Simulation summary

Ca3Bi2 (R-3c); r2SCAN+rVV10; volume: 38.5 Å³/atom
Y3Pd4Al7 (C2/m); DFT-r2SCAN; volume: 18.3 Å³/atom
LaAg3F6 (P21/c); DFT-r2SCAN; volume: 14.9 Å³/atom
CaRh2Sn4 (Pnma); DFT-r2SCAN; volume: 21.1 Å³/atom
Fr2RbScCl6 (Fm-3m); r2SCAN+rVV10; volume: 33.8 Å³/atom
BaSrSn2 (Cmcm); DFT-r2SCAN; volume: 37.0 Å³/atom
ZrCoAl3 (Pnma); DFT-r2SCAN; volume: 15.8 Å³/atom
Ni15Zn4Ge (P4/mmm); DFT-r2SCAN; volume: 11.0 Å³/atom
ScRh3Zn2 (P-3m1); DFT-r2SCAN; volume: 14.2 Å³/atom
Ca4Ga2Al (R-3m); DFT-r2SCAN; volume: 27.8 Å³/atom
Sc2Ni3RhSi4 (P-4m2); DFT-r2SCAN; volume: 14.0 Å³/atom
Sc2Mg3 (R-3m); DFT-r2SCAN; volume: 23.8 Å³/atom
LiTlHg2S4 (I-42m); r2SCAN+rVV10; volume: 24.4 Å³/atom
Li2Mg3MnO6 (C2/m); r2SCAN+U; volume: 8.7 Å³/atom
MnAsO2 (P-1); r2SCAN+U; volume: 12.5 Å³/atom
Ti6Co7 (R-3m); DFT-r2SCAN; volume: 13.1 Å³/atom